First-principles data

| compound | space group | system | method | result |
|---|---|---|---|---|
| Co₂IrPt | Pmma | - | DFT (r2SCAN) | energy of formation -0.04 eV per atom |
| ZnSc₂Se₄ | Fd3̄m | (100)-oriented surface | DFT (r2SCAN) | surface energy 0.51 J/m² |
| CuNbMo2Se6 | P2/m | - | r2SCAN+rVV10 | bulk modulus 72 GPa |
| AgCo2O4 | P2/m | - | DFT (r2SCAN) | shear modulus 34 GPa; Young's modulus 92 GPa |